Simulation summary

When the reaction TiCl4 → TiCl3* + Cl* on TiN(100) (clean surface) (supercell area 1.16 nm², p_gas = 10 Pa) is calculated with transition-state theory on optB88-vdW//r2SCAN+rVV10 (remark: r2SCAN+rVV10 missed its lab check on sticking probabilities; a structure isn't fully relaxed; the path was followed in a higher electronic state; the product can fall back, so it assumes a further step that takes 1 s), the log10(r_net / s⁻¹) per site at 150 °C, competing reactions neglected is -11.1, the log10(r_net / s⁻¹) per site at 250 °C, competing reactions neglected is -8.7, the log10(r_net / s⁻¹) per site at 350 °C, competing reactions neglected is -7.1 and the log10(r_net / s⁻¹) per site at 450 °C, competing reactions neglected is -6.0.

We ran HSE06 + one-dimensional multiphonon theory on C_O in monoclinic hafnium oxide (P2_1/c) (O site, CN = 4 (Hf), d_avg = 2.20 Å, M = 0 μB (q = 0), 1 μB (q = -1)) (remark: one charge is never the lowest (negative U); a lower electronic state was found; the carrier changes its orbital on the way; one vibration describes it poorly; from an extrapolated curve; near or past the s-wave limit, so it only shows fast capture; such values missed their lab check badly, and real capture can be far faster) and found that its electron trapping cross-section at 300 K, direct multiphonon mechanism, trap charge 0 before capture is 7.6e-15 cm², its electron trapping cross-section at 150 K, direct multiphonon mechanism, trap charge 0 before capture is 6.5e-15 cm², its electron trapping cross-section at 450 K, direct multiphonon mechanism, trap charge 0 before capture is 8e-15 cm², its direct multiphonon electron capture coefficient at 300 K for the defect in charge state 0 is 7.1e-08 cm³/s and its thermal activation energy of σ_n near 300 K, electron capture at q = 0 is 0.01 eV.